{"formula": "Janus SnSeS", "sg": "P3m1", "case": "point defect V_S", "xc": "DD-RSH-CAM", "remark": "further charges may be stable", "(+2/0) charge transition level above the VBM [eV]": 1.10, "(+2/0) charge transition level below the CBM [eV]": 0.78}
{"formula": "hexagonal La2O3", "sg": "P-3m1", "case": "Hf on La's site next to Si on La's site", "xc": "PBE0", "remark": "the host may rearrange around Hf_La–Si_La(+4)", "(+4/+2) charge transition level above the VBM [eV]": 0.83}